| formula | symmetry | system | functional | remark | result |
|---|---|---|---|---|---|
| Pd6AgZn2 | Fmmm, orthorhombic | - | DFT (r2SCAN) | - | D(E) averaged from about 0.2 eV below to about 0.2 eV above EF 0.477 states/eV per atom |
| WIr3Co2 | - | (110)-oriented film, roughly 8 angstroms thick, using the ordered phase's crystallographic axes, outermost cobalt atoms replaced by nickel | hybrid DFT (HSE06) | - | D(E) averaged from about 0.2 eV below to about 0.2 eV above EF 0.416 states/eV per atom; near-EF spin polarization 4.69 %; largest local spin magnetic moment μ_spin 2.228 μ_B |
| Rb2TcCl2Br4 | I4/mmm, tetragonal | - | DFT (r2SCAN) | - | D(E) averaged from about 0.2 eV below to about 0.2 eV above EF 1.384 states/eV per atom |
| TiIrZn2(100) | P2_1/m, monoclinic | 9.9 Å thick layer | SCAN+rVV10 | - | D(E) averaged from about 0.2 eV below to about 0.2 eV above EF 0.571 states/eV per atom |
| CrIrCo2(110) | Cmcm, orthorhombic | 8.8 Å thick layer | DFT (r2SCAN) | doubtful | D(E) averaged from about 0.2 eV below to about 0.2 eV above EF 0.996 states/eV per atom; near-EF spin polarization -15.94 %; largest local spin magnetic moment μ_spin 2.534 μ_B |
| HfTe | P-6m2, hexagonal | - | DFT (LDA) | - | D(E) averaged from about 0.2 eV below to about 0.2 eV above EF 0.135 states/eV per atom |
| Sc3Pt2Ga3 | P-62m, hexagonal | - | optB88-vdW | - | D(E) averaged from about 0.2 eV below to about 0.2 eV above EF 0.593 states/eV per atom |
| SrHfP2(11-20) | R3m, rhombohedral | 9.6 Å thick layer | DFT-PBEsol | - | D(E) averaged from about 0.2 eV below to about 0.2 eV above EF 0.218 states/eV per atom |